DFT results

Within r2SCAN, a neutral missing chlorine atom in BaHfCCl (No. 160) (28-site supercell) is found to have an electronic density of states near the Fermi level (within about 0.4 eV) of 0.384 states/eV per atom.
Within r2SCAN, IrPtPd₂Si₄ (iridium platinum palladium silicide) (No. 6) is found to have an electronic density of states near the Fermi level (within about 0.4 eV) of 0.218 states/eV per atom.
HgMnO₃ (mercury manganese oxide) (No. 221) was studied in PBE (remark: doubtful), where its electronic density of states near the Fermi level (within about 0.4 eV) equals 0.337 states/eV per atom and its spin polarization around the Fermi energy equals 59.11 %.
Within optB88-vdW, a selenium substitutional on phosphorus in Ti₂NP (No. 166) (25% Se substitution) (remark: doubtful: the average over energy may be far from the value at the Fermi level itself, and can even change the other way) is found to have an electronic density of states near the Fermi level (within about 0.4 eV) of 0.466 states/eV per atom.
A neutral missing copper atom in PtNiCuAl₂ intermetallic (No. 156) (30-site supercell) was studied in AM05, where its electronic density of states near the Fermi level (within about 0.4 eV) equals 0.462 states/eV per atom.
Within PBE, Zn substituting for In in Zr2InC MAX phase (P63/mmc) (25% Zn) is found to have an electronic density of states near the Fermi level (within about 0.4 eV) of 0.459 states/eV per atom.
Si7C (P-1) was studied in r²SCAN+rVV10, where its electronic density of states near the Fermi level (within about 0.4 eV) equals 0.065 states/eV per atom.
CoAs (cobalt arsenide) (No. 62) was studied in PBEsol, where its electronic density of states near the Fermi level (within about 0.4 eV) equals 0.608 states/eV per atom and its highest spin magnetic moment among all atomic sites equals 0.214 μ_B.
Within rev-vdW-DF2, a phosphorus substitutional on selenium (site 1 of 3) in SnPtSSe₃ (No. 156) (on 1 of 12 sublattice sites) is found to have an electronic density of states near the Fermi level (within about 0.4 eV) of 0.242 states/eV per atom.
HfTi₃C₂N₂ (No. 25) was studied in SCAN, where its electronic density of states near the Fermi level (within about 0.4 eV) equals 0.254 states/eV per atom.
Within PBE, ScNbRu₂Si₂ (scandium niobium ruthenium silicide) (No. 31) is found to have an electronic density of states near the Fermi level (within about 0.4 eV) of 0.601 states/eV per atom.
Within r2SCAN, Bi substituting for Si (site 1 of 4) in ZrTiPd2Si4 (Pm) (1 in 16) is found to have an electronic density of states near the Fermi level (within about 0.4 eV) of 0.357 states/eV per atom.
Neutral tantalum on the hafnium site in HfTaNbC₃ (hafnium tantalum niobium carbide) (No. 107) (30-site supercell) was studied in PBEsol, where its electronic density of states near the Fermi level (within about 0.4 eV) equals 0.316 states/eV per atom.
Within LAK, Ag₅Pb₂O₆ (silver lead oxide) (No. 162) is found to have an electronic density of states near the Fermi level (within about 0.4 eV) of 0.103 states/eV per atom.
A gallium substitutional on silicon (5-fold site) in ThCoSi₃ (thorium cobalt silicide) (No. 107) (on 1 of 15 sublattice sites) was studied in r2SCAN, where its electronic density of states near the Fermi level (within about 0.4 eV) equals 0.354 states/eV per atom.
Hf₂CO (No. 166) was studied in PBE, where its electronic density of states near the Fermi level (within about 0.4 eV) equals 0.275 states/eV per atom.